We ran r2SCAN meta-GGA on MgNi₄As₂ (P4₂/mnm) and found that its reflectance (λ = 450 nm) is 45 %, its reflectance (λ = 550 nm) is 48 %, its reflectance (λ = 633 nm) is 54 % and its reflectance (λ = 650 nm) is 55 %. We ran r2SCAN meta-GGA on Hf2AuP (R-3m) and found that its DOS at the Fermi level is 0.36 per eV per atom. We ran r2SCAN meta-GGA on Au₄Ge (Cmmm) and found that its DOS at EF with SOC is 0.35 per eV per atom. We ran r2SCAN meta-GGA on Ti₂Mn (Cmcm) and found that its cell volume per atom is 14.6 A^3/atom. We ran r2SCAN+rVV10 on CeHIBr (P-3m1) and found that its Ce atomic magnetic moment μ(Ce) is 0.94 Bohr magnetons. We ran r2SCAN+rVV10 on squaric acid (C₄H₂O₄) and found that its mean Bader charge on carbon atoms is 0.90 e, its mean Bader charge on hydrogen atoms is 0.66 e and its mean Bader charge on oxygen atoms is -1.23 e. When CrNb₂S₆ (C2/m) is calculated with r2SCAN+rVV10, the product of resistivity and electron mean free path along the least favourable axis is 185 ×10⁻¹⁶ Ω m² and the spin polarisation of the current is -48 %. We ran r2SCAN with spin–orbit coupling on PbLa₂F₈ (C2/m) and found that its valence-band spin splitting Δv is 0.00 meV, its valence-band spin-splitting strength αv is 0.00 eV Å, its conduction-band spin splitting is 0.00 meV and its coefficient α of the linear-in-k spin splitting in the conduction band is 0.00 eV Å.